First-principles data

Task: estimate the PET-OMat-S (machine-learned potential) result for a 2D sheet of FeSe (+1.6% biaxial strain in its plane).
Answer: lowest zone-center optical phonon frequency (negative if imaginary) 125.0 cm^-1

Task: estimate the SevenNet-0 (machine-learned potential) result for InTaO4 in No. 115.
Answer: lowest zone-center optical phonon frequency (negative if imaginary) -78.95 cm^-1

Q: What does r2SCAN+rVV10 give for HfSSe in No. 11?
A: The lowest zone-center optical phonon frequency (negative if imaginary) is 59.30 cm^-1.

Q: What does DFT (LDA) give for marcasite FeS2 in No. 58 (+1% biaxial strain in the (001) plane)?
A: The lowest zone-center optical phonon frequency (negative if imaginary) is 210.6 cm^-1.

Task: estimate the DFT-PBEsol result for B2 TiZn in No. 221 (+0.8% biaxial strain in the (001) plane).
Answer: lowest zone-center optical phonon frequency (negative if imaginary) 231.4 cm^-1

Task: estimate the PBEsol+D3(BJ) result for zinc-blende AlP in F-43m (+1.6% biaxial strain in the (001) plane, other dimensions held).
Answer: lowest zone-center optical phonon frequency (negative if imaginary) 428.3 cm^-1

Q: What does DFT-PBE give for Ni6AlSn2 in No. 189?
A: The lowest zone-center optical phonon frequency (negative if imaginary) is 67.88 cm^-1.

Q: What does MACE-MPA-0 (machine-learned potential) give for KLaTi2O6 in No. 38?
A: The lowest zone-center optical phonon frequency (negative if imaginary) is 58.36 cm^-1.

Task: estimate the PET-OMat-S (machine-learned potential) result for 2H-CuAlO2 (-3.6% biaxial strain in the (0001) plane).
Answer: lowest zone-center optical phonon frequency (negative if imaginary) 75.62 cm^-1

Q: What does SevenNet-l3i5 (machine-learned potential) give for CdPtCl6 in R-3?
A: The lowest zone-center optical phonon frequency (negative if imaginary) is 68.59 cm^-1.

Task: estimate the DFT-PBEsol result for delta′-NbN (+1.6% biaxial strain in the (0001) plane).
Answer: lowest zone-center optical phonon frequency (negative if imaginary) 160.5 cm^-1

Task: estimate the MACE-MPA-0 (machine-learned potential) result for ZrSi2Ge3 in No. 119.
Answer: lowest zone-center optical phonon frequency (negative if imaginary) 41.09 cm^-1